Task: estimate the DFT-PBEsol result for Ba3Zr2SnO9 (P4/mmm).
Answer: mean atomic volume 14.4 Å³/atom

Task: estimate the DFT (LDA) result for rutile TiO2 (P42/mnm) (remark: without LO-TO splitting).
Answer: highest Γ-point phonon frequency 817 cm⁻¹
Experiment gives TiO2 (P42/mnm) a highest zone-centre phonon of 24.78 THz (rutile, B2g mode, Raman scattering).